Computed values

Within scalar-relativistic LDA, the Ca + Ti system (two neutral atoms in free space) (vs. E_cm, classical scattering on the repulsive part of V(r), lowest state found) (remark: not checked against measurements) is found to have a momentum-transfer cross section at 100 eV of 3.28 Å², a momentum-transfer cross section at 300 eV of 1.90 Å², a momentum-transfer cross section at 1000 eV of 0.956 Å² and a momentum-transfer cross section at 3000 eV of 0.441 Å².

the Sr + Te system (two neutral atoms in free space) (vs. E_cm, classical scattering on the repulsive part of V(r), lowest state found) was studied in scalar-relativistic LDA (remark: not checked against measurements), where its momentum-transfer cross section at 100 eV equals 5.64 Å², its momentum-transfer cross section at 300 eV equals 3.44 Å², its momentum-transfer cross section at 1000 eV equals 1.86 Å² and its momentum-transfer cross section at 3000 eV equals 0.985 Å².

Within scalar-relativistic LDA, the S + Rh system (two neutral atoms in free space) (vs. E_cm, classical scattering on the repulsive part of V(r), lowest state found) (remark: not checked against measurements) is found to have a momentum-transfer cross section at 100 eV of 3.56 Å², a momentum-transfer cross section at 300 eV of 2.30 Å², a momentum-transfer cross section at 1000 eV of 1.21 Å² and a momentum-transfer cross section at 3000 eV of 0.587 Å².

the B + Ba system (two neutral atoms in free space) (vs. E_cm, classical scattering on the repulsive part of V(r), lowest state found) was studied in scalar-relativistic ωB97M-V (remark: not checked against measurements), where its momentum-transfer cross section at 100 eV equals 3.02 Å², its momentum-transfer cross section at 300 eV equals 1.63 Å², its momentum-transfer cross section at 1000 eV equals 0.737 Å² and its momentum-transfer cross section at 3000 eV equals 0.309 Å².